First-principles data

## CoSn2 in Fm-3m, +1% biaxial strain in the (001) plane
MACE-MPA-0 (machine-learned potential) results
remark: without LO-TO splitting
highest zone-center phonon frequency: 182 cm-1

## K2Te in Fm-3m, +4.5% uniaxial strain along [001]
r²SCAN results
remark: without LO-TO splitting
highest zone-center phonon frequency: 112 cm-1

## Ag4SiGeSe6 in Cm
r²SCAN results
remark: without LO-TO splitting
highest zone-center phonon frequency: 442 cm-1

## NaLaHfO4 in P4/nmm
r²SCAN results
remark: without LO-TO splitting
highest zone-center phonon frequency: 784 cm-1